| formula | space group | functional | result | expt. |
|---|---|---|---|---|
| KLi3Pa2Se6 | C2/m | r2SCAN+rVV10 shifted to the HSE06 gap | refractive index at 589 nm (at 15° from c) 2.36; refractive index at 589 nm (at 20° from b) 2.55; refractive index at 589 nm (at 32° from a) 2.63 | - |
| EuYbI4 | P2/m | r2SCAN+rVV10 shifted to the HSE06 gap | refractive index at 589 nm (along a) 1.93; refractive index at 589 nm (along b) 2.06; refractive index at 589 nm (along c) 2.07 | - |
| RbLuCoO3 | Cmcm | r2SCAN+U shifted to the HSE06 gap | refractive index at 589 nm (along a) 1.90; refractive index at 589 nm (along b) 1.80; refractive index at 589 nm (along c) 1.92 | - |
| Li2AgBi3Se6 | C2/m | r2SCAN shifted to the HSE06 gap | refractive index at 589 nm (at 21° from a) 4.55; refractive index at 589 nm (at 33° from c) 5.04; refractive index at 589 nm (along b) 5.24 | - |
| CsZn2SbBr8 | R-3 | r2SCAN shifted to the HSE06 gap+SOC | refractive index at 589 nm (across c) 2.19; refractive index at 589 nm (along c) 2.20 | - |
| Cs2Zr(PO4)2 | P-3m1 | r2SCAN shifted to the HSE06 gap | refractive index at 589 nm (across c) 1.64; refractive index at 589 nm (along c) 1.63 | - |
| BeP2 | P21/c | r2SCAN shifted to the HSE06 gap | refractive index at 589 nm (along b) 3.07; refractive index at 589 nm (perpendicular to the bc plane) 3.14; refractive index at 589 nm (along c) 3.30 | - |
| Na2CO3 | P63/mmc | r2SCAN shifted to the HSE06 gap | refractive index at 589 nm (across c) 1.56; refractive index at 589 nm (along c) 1.42 | Na2CO3 (phase not stated): refractive index = 1.535 (single listed value) |
| Na4TlF5 | C2/m | r2SCAN shifted to the HSE06 gap | refractive index at 589 nm (at 21° from a) 1.58; refractive index at 589 nm (at 49° from c) 1.59; refractive index at 589 nm (along b) 1.76 | - |
| FrBiSe2 | R-3m | r2SCAN shifted to the HSE06 gap+SOC | refractive index at 589 nm (across c) 3.95; refractive index at 589 nm (along c) 3.42 | - |
| NaSr3Gd(PO4)3F | P-3 | r2SCAN shifted to the HSE06 gap | refractive index at 589 nm (across c) 1.63; refractive index at 589 nm (along c) 1.62 | - |
| Tl2BiP2S7 | C2/c | r2SCAN+rVV10 shifted to the HSE06 gap | refractive index at 589 nm (at 50° from c) 2.71; refractive index at 589 nm (along b) 2.84; refractive index at 589 nm (at 19° from a) 2.95 | - |
| Bi6O5F8 | P1 | r2SCAN shifted to the HSE06 gap | refractive index at 589 nm (nearly perpendicular to the ac plane) 2.07; refractive index at 589 nm (at 22° from a) 2.14; refractive index at 589 nm (at 23° from c) 2.15 | - |
| ThSnCl6 | P-31c | r2SCAN+rVV10 shifted to the HSE06 gap | refractive index at 589 nm (across c) 2.00; refractive index at 589 nm (along c) 2.03 | - |
| Zr2ON2 | P1 | r2SCAN shifted to the HSE06 gap | refractive index at 589 nm (at 56° from b) 2.66; refractive index at 589 nm (at 37° from b) 2.69; refractive index at 589 nm (at 32° from a) 2.71 | - |
| CeAgNSe | P4/nmm | r2SCAN shifted to the HSE06 gap | refractive index at 589 nm (across c) 4.16; refractive index at 589 nm (along c) 4.50 | - |